- diamond cubic silicon, substitutional Sn atom neighboring a substitutional In atom, charge 0, spin 1/2, about C3v symmetry, nucleus: In with 3 Si at 2.51 Å and 1 Sn at 2.80 Å, part of the defect, 2.8 Å from the atom with the most spin: DD-PBE0 on HSE06 geometries N↑ − N↓ in the atom's Voronoi cell 0.128 electrons
- 4H-silicon carbide, interstitial C neighboring B incorporated on the Si sublattice, 4H polytype, charge 0, spin 1/2, on the hexagonal site of Si, about Cs symmetry, nucleus: C with 1 B at 1.46 Å and 2 C at 1.52 Å, part of the defect and with the most spin: r2SCAN on HSE06 geometries N↑ − N↓ in the atom's Voronoi cell 0.600 electrons